When Rb2AgTaS4 in Fddd is calculated with DFT-HSE06, the calculated smallest direct gap is 3.550 eV.
When a neutral Sn vacancy in SnGe5Se5Te in P3m1 (48-atom cell) is calculated with DFT-r2SCAN, the calculated widest gap near the Fermi level is 0.268 eV and the calculated gap between filled and empty levels is 0.000 eV.
When an orthorhombic Ca₂GaIr₂(100) slab in Immm (6.0-Å-thick slab) is calculated with DFT-PBEsol (remark: doubtful), the density of states within about 0.2 eV of the Fermi level is 0.720 states/eV per atom.
When orthorhombic AgCu₄Ga₂LiS₈ in Amm2 is calculated with DFT-r2SCAN (remark: doubtful: it includes the strain energy of another functional's geometry), the energy of formation is -0.55 eV/atom.
When monoclinic Pb₈S₃Se₃Te₂ in P2/m is calculated with DFT-PBEsol, the energy of formation is -0.46 eV/atom.
We ran DFT-r2SCAN on a (001)-oriented film of AgRu₅Y₆ (≈7-Å-thick layer, film plane {110} in the underlying cubic frame) and found that its density of states within about 0.2 eV of the Fermi level is 1.048 states/eV per atom.
We ran rMS-RPBEl on calcium substituting for molybdenum (Ca_Mo) in monoclinic barium molybdate(VI) in C2/c (1-in-4 replacement) (remark: doubtful: it includes the strain energy of another functional's geometry) and found that its substitution energy is 7.61 eV.
We ran rev-vdW-DF2 on a 2D sheet of triclinic AuBrGaI₃ in P1 (2 ML) (remark: doubtful) and found that its mean electron mass is 1.65 m_e.
When zirconium substituting for niobium (Zr_Nb) in monoclinic K₂NbO₆Ta in Cm (1-in-4 replacement) is calculated with DD-PBE0, the calculated gap between filled and empty levels is 0.000 eV and the largest spin moment on one atom is 0.058 μB.
When the (100) surface of Y2Cu2O5 in C2/m (17.2 Å film) is calculated with DFT (LDA), the density of states within about 0.2 eV of the Fermi level is 0.306 states/eV per atom.
We ran r²SCAN+rVV10 on a 2D sheet of trigonal Br₆Li₂Re in P3̄1m (2 ML) (remark: not the ground state) and found that its largest spin moment on one atom is 2.204 μB.
We ran DFT-r2SCAN on a trigonal Cl₆CrCsV(112̄0) slab in P312 (12.4-Å-thick slab) and found that its electron affinity is 5.04 eV.
We ran DFT-HSE06 on a monoclinic BiLaO₂Se(010) slab in P2₁/m (8.1-Å-thick slab) and found that its calculated smallest direct gap is 3.151 eV.
We ran DFT-r2SCAN on bromine substituting for lithium (Br_Li) in rhombohedral FeLa₂LiO₆ in R3̄ (1-in-4 replacement) (remark: not the ground state) and found that its net spin moment of the cell is 14 μB and its largest spin moment on one atom is 3.149 μB.
We ran DFT-PBEsol on a neutral missing oxygen atom (V_O) (site 4 of 6) in monoclinic NbO₆SnTa in Cm (27 atoms per supercell, pure elements as reference) and found that its defect formation energy is 5.17 eV.
When orthorhombic AgAu₂CuSn₂ in Immm is calculated with DFT-r2SCAN, the volume is 19.2 Å³/atom.
When zinc substituting for aluminum (Zn_Al) (next to 6 Al, 2 Fe and 4 La) in orthorhombic Al₄FeLa in Pmma (1-in-16 replacement) is calculated with PET-OMAD-S (machine-learned potential), the substitution energy is 0.33 eV.
When a rhombohedral Al₄CoRhRu₂(112̄0) slab in R3m (10.4-Å-thick slab) is calculated with DFT-HSE06, the work function is 4.72 eV.
We ran DFT-r2SCAN on an orthorhombic Ag₂Au(100) slab in Immm (10.0-Å-thick slab) and found that its mean distance to the nearest neighbour is 2.840 Å, its distance between the film's outermost nuclei is 8.551 Å and its shortest distance between two atoms is 2.811 Å.
We ran PBE0 on lead substituting for tin (Pb_Sn) in rhombohedral Br₆CdNa₂Sn in R3 (1-in-4 replacement) and found that its calculated widest gap near the Fermi level is 3.682 eV and its calculated gap between filled and empty levels is 3.682 eV.
We ran PET-OMAD-S (machine-learned potential) on a neutral missing copper atom (V_Cu) in trigonal Al₃Cu₂PtZr₃ in P31m (27 atoms per supercell, pure elements as reference) and found that its defect formation energy is 1.58 eV.
We ran r²SCAN+rVV10 on Ti substituting for Ta (10-fold site) in Ta2Si in Pnma (1 in 16) and found that its substitution energy is -0.41 eV.
We ran optB86b-vdW on indium substituting for tantalum (In_Ta) in 1T-tantalum disulphide in P3̄m1 (1-in-9 replacement) (remark: doubtful: it includes the strain energy of another functional's geometry) and found that its substitution energy is 2.71 eV.
We ran DFT-PBEsol on the (001) surface of Ru2CoAl2 in I4/mmm (14.0 Å film) (remark: doubtful) and found that its magnetocrystalline anisotropy per area of the film (positive for an easy axis) is 0.962 mJ/m².
We ran DFT-r2SCAN on Ti substituting for Hf (11-fold site) in Hf2Ge in P-62m (1 in 18) and found that its substitution energy is 0.40 eV.
When a rhombohedral potassium metatantalate(101̄1) slab in R3̄ (13.6-Å-thick slab) is calculated with DFT-r2SCAN, the ionization energy is 6.22 eV.
When monoclinic Fe₅PdPt₄ in P2/m is calculated with DFT-HSE06, the density of states within about 0.2 eV of the Fermi level is 0.398 states/eV per atom, the spin polarisation near the Fermi level is -44.31 % and the largest spin moment on one atom is 3.433 μB.
We ran r²SCAN+SOC on a monoclinic Cu₅Sb(010) slab in C2/m (5.6-Å-thick slab) and found that its density of states within about 0.2 eV of the Fermi level is 0.308 states/eV per atom.
We ran DFT (LDA) on rhombohedral stannic sulfide in R3̄m and found that its calculated widest gap near the Fermi level is 0.751 eV and its calculated gap between filled and empty levels is 0.751 eV. In the lab, SnS2 (P-3m1) shows a band gap of 2.1 eV (n-type).
We ran DFT-PBEsol on a neutral missing tungsten atom (V_W) (next to 12 Co, 1 Mo and 3 W) in trigonal Co₈MoNbW₂ in P3m1 (36 atoms per supercell, pure elements as reference) and found that its defect formation energy is 3.34 eV.
When a neutral B interstitial in Y3GeTe2 in P-3m1 (24-atom cell) is calculated with r²SCAN+SOC, the density of states within about 0.4 eV of the Fermi level is 0.351 states/eV per atom.
When a neutral nitrogen interstitial defect (Nᵢ) in orthorhombic MoSiTi in Pnma (24 atoms per supercell) is calculated with DFT-HSE06, the density of states within about 0.4 eV of the Fermi level is 0.393 states/eV per atom.